Calculated properties

We ran optB88-vdW//r2SCAN+rVV10 on the reaction Ru(chd)(CO)3 → RuC9H8O3(NH2)* (in which the surface's Si-N bond parts, with what it took from the surface in brackets; Ru(chd)(CO)3 = tricarbonyl(1,3-cyclohexadiene)ruthenium) at a full inhibitor layer of acetylacetone (enol) (bound by Hacac + NH2* → C5H7O2* + NH3; 3.4 per nm²), less one molecule per cell, on a-Si3N4 with 4.3 NH2/nm² and 4.3 NH/nm² (1.16 nm² cell) (remark: not checked against measurements; a lower path may exist; its edge-sharing tetrahedra may be unusually reactive; one patch of a glass that a learned potential made; the slab has a lower form) and found that its ETS − E(separated reactants) is 0.79 eV, its activation barrier relative to the adsorbed state is 1.77 eV and its ΔETS = ETS(with inhibitor) − ETS(without inhibitor), best site on each surface is 0.00 eV.